BaGaTaO5 (110) surface (space group C2/c, monoclinic), 10.7 Å thick
functional: HSE06
ionization potential: 6.30 eV

Ag2SnS2Te (space group Cmc21), (100) surface, 6.1 Å film
functional: LDA
ionization potential: 5.61 eV

RbIrTe2 (11-20) surface (space group R-3m, rhombohedral), 10.3 Å thick
functional: r²SCAN
ionization potential: 3.37 eV

Ba3Sc2Bi4 (010) surface (space group C2/m, monoclinic), 9.9 Å thick
functional: r²SCAN
ionization potential: 3.62 eV

K2MgGeSe4, (100) film, roughly 12 angstroms thick, using the ordered phase's crystallographic axes, outermost selenium atoms replaced by sulfur
functional: r²SCAN
ionization potential: 5.97 eV

CsLaSTe (11-20) surface (space group R3m, rhombohedral), 8.9 Å thick
functional: HISS
ionization potential: 4.76 eV

FrKCl2 (11-20) surface (space group R-3m, rhombohedral), 4.7 Å thick
functional: HSE06
ionization potential: 6.71 eV

half-Heusler HfPtPb (110) surface, 4.5 Å thick
functional: r²SCAN+SOC
ionization potential: 4.05 eV

Ga2SnTe (110) surface (space group I-42d, tetragonal), 13.1 Å thick
functional: WC
ionization potential: 4.45 eV

Cs2RuCl6 (110) surface (space group Fm-3m, cubic), 10.7 Å thick
functional: HISS
ionization potential: 7.77 eV

MoGe2O6 (space group C2/c), (001) surface, 5.3 Å film
functional: r²SCAN
ionization potential: 6.73 eV

AgHgSI (space group P212121), (010) surface, 7.6 Å film
functional: LDA
ionization potential: 6.04 eV

ordered GeS0.25Se0.75 (space group Cmc2_1, orthorhombic), sheet, 2-layer slab
functional: LDA
remark: doubtful
ionization potential: 4.90 eV

CsPbAs (010) surface (space group R3m, rhombohedral), 15.3 Å thick
functional: HISS
ionization potential: 3.12 eV

InAlAsSb (110) surface (space group Pmn2_1, orthorhombic), 15.0 Å thick
functional: HSE06
ionization potential: 5.30 eV

Ca2LaBiO6 (11-20) surface (space group R-3, rhombohedral), 6.0 Å thick
functional: PBEsol+D3(BJ)
ionization potential: 5.48 eV

BaCrO4 (110) surface (space group I4_1/amd, tetragonal), 11.1 Å thick
functional: AM05
ionization potential: 6.41 eV

Ca2Ru3O8 (110) surface (space group C2/m, monoclinic), 5.0 Å thick
functional: HSE06
ionization potential: 4.96 eV

Cd3Zn2Se2Te3 (space group Imm2), (100) surface, 8.7 Å film
functional: r²SCAN+rVV10
ionization potential: 5.50 eV

LiAlSe2 (110) surface (space group I-42d, tetragonal), 6.2 Å thick
functional: r²SCAN
ionization potential: 6.16 eV

CdZn4S3Se2 (space group I-4m2), (100) surface, 3.9 Å film
functional: GGA-PBEsol
ionization potential: 5.47 eV

Pb2CdSe2Te (010) surface (space group Immm, orthorhombic), 12.1 Å thick
functional: optB86b-vdW
ionization potential: 4.49 eV

Rb2VF2Br4 (101) surface (space group I4/mmm, tetragonal), 11.6 Å thick
functional: GGA-PBEsol
ionization potential: 5.61 eV

TeSe2 (space group C2, monoclinic), sheet, 3-layer slab
functional: rVV10
ionization potential: 5.18 eV

WO2F2, sheet
functional: HSE06
ionization potential: 10.46 eV

InGaNAs (110) surface (space group Pmc2_1, orthorhombic), 6.6 Å thick
functional: r²SCAN+D4
ionization potential: 5.39 eV

SrTcO3, (110) film, about 10 Å thick (on the ordered crystal's own axes)
functional: r²SCAN
ionization potential: 3.85 eV

MgZnO2 (space group P4/nmm), (100) surface, 7.5 Å film
functional: r²SCAN+rVV10
ionization potential: 4.63 eV

CaTlTeI, S substituting for I in a sheet, 1 in 9
functional: GGA-PBEsol
remark: doubtful
ionization potential: 5.93 eV

ordered WSe0.5Te1.5 (space group Pmc2_1, orthorhombic), sheet, layer number N = 1
functional: LDA
remark: doubtful
ionization potential: 4.77 eV

CsAuC2 (110) surface (space group P4/mmm, tetragonal), 6.7 Å thick
functional: r²SCAN
ionization potential: 4.50 eV

Cd2HgS2Se (100) surface (space group Cmc2_1, orthorhombic), 6.3 Å thick
functional: LDA
ionization potential: 5.87 eV